Computed values

CrO2Cl2 [Pmmn, orthorhombic] by DFT-PBE => volume 33.8 Å³ per atom
Rb2LiVCl6 [P-3m1, trigonal] by r2SCAN+rVV10 => volume 24.6 Å³ per atom
KF2 [I4/mmm] by PBE0 => volume 17.5 Å³ per atom
RhBO3 [R-3c, rhombohedral] by r2SCAN+U => volume 9.0 Å³ per atom